Computed values

formula; space group; case; functional; V/N [A^3/atom]
Li2MgMnPd4; R-3m; -2.4% biaxial strain in the (0001) plane; PET-OMat-S (machine-learned potential); 14.1
Sn2S3O12; R-3; -; rev-vdW-DF2; 14.0